Computed values

Compound; Symmetry; Functional; Remark; Enthalpy of formation [eV atom⁻¹]
FrGaS2; C2/c, monoclinic; r2SCAN+rVV10; -; -1.29
VNb2; Cmmm; DFT-HSE06; -; 0.06
Ba2Mg2As2O; I4/mmm, tetragonal; DFT (LDA); doubtful: it includes the strain energy of another functional's geometry; -1.58
ScAl2N3; Cmc21, orthorhombic; DFT-PBEsol; -; -1.53
PbZn3S4; I-42m, tetragonal; DFT-r2SCAN; -; -0.78
AlGa3P2Sb2; Pm, monoclinic; PET-MAD-S 1.6 (machine-learned potential); -; -0.34
NbCoPdSi2; I-4m2, tetragonal; DFT-PBEsol; -; -0.52
In2Ga2P3Sb; Cmm2, orthorhombic; PET-OMAD-S (machine-learned potential); -; -0.19
Rb6Au4BrCl; I4/mmm, tetragonal; PBEsol+D3(BJ); doubtful: it includes the strain energy of another functional's geometry; -0.69
L12 Pt3Pb; -; RPA@r2SCAN; -; -0.16
PdPt5Fe2; I4/mmm, tetragonal; PET-OMat-S (machine-learned potential); not the ground state; -0.20
N2S3O2; C2/c, monoclinic; r2SCAN+D3(BJ); -; -0.20
Mg6TeS5; Cm, monoclinic; PET-OMAD-S+D3(BJ) (machine-learned potential); -; -1.27
Hg3ZnS4; R3m, rhombohedral; DFT-r2SCAN; -; -0.39
La2Cu2In; Immm; DFT-PBEsol; -; -0.31
Rh6CuNiAl4; I4/mmm; DFT-r2SCAN; -; -0.77